| Formula | Symmetry | System | Functional | Bulk modulus K [GPa] |
|---|---|---|---|---|
| Ag12NbZrSb2 | I4/mmm | cell parameters taken from ZrNbPd12Sb2 | DFT-PBEsol | 231 |
| IrPt4Ni3Si4 | Pm | - | SevenNet-0 (machine-learned potential) | 204 |
| HgZnS2 | P63mc | - | Stillinger-Weber (force field) | 87 |
| In2Zn12ZrHf | I4/mmm | - | DFT-PBEsol | 86 |
| KHgTlCl6 | P312 | - | hybrid DFT (HSE06) | 15 |
| Ni5Pt6Co | Cmmm | - | PET-OMat-S (machine-learned potential) | 206 |
| AlCa2BaO4F | I4/mcm | - | SevenNet-0 (machine-learned potential) | 95 |
| NbK3O4 | I-42m | - | DFT-PBEsol | 35 |
| Pb2Ti3O8 | C2/m | - | SevenNet-l3i5 (machine-learned potential) | 78 |
| LaAuSbBi | Pmm2 | - | PET-OMAD-S (machine-learned potential) | 67 |
| PbAgLu | P6_3mc | - | PET-OMat-S (machine-learned potential) | 63 |
| ScCd2CuTe4 | I-42m | - | PET-MAD-S 1.6 (machine-learned potential) | 44 |